Simulation summary

crystal  case  functional  shortest distance from the molecule's O to the surface's Ti [Å]  shortest distance from the molecule's C to the surface's Ti [Å]  elevation of the precursor's Ru above the highest non-hydrogen atom of the undisturbed layer [Å]  total Bader charge of the adsorbed molecule [e]
bare TiN(100)  tricarbonyl(2,3-dimethylbutadiene)ruthenium adsorbed on a full inhibitor layer of trimethoxy(propyl)silane (bound by Si(nPr)(OMe)3 → SiC5H13O2* + CH3O*; 1.7 per nm²), less one molecule per cell,, 1.78 nm² cell  r2SCAN+rVV10  2.14  2.14  -1.1  -1.17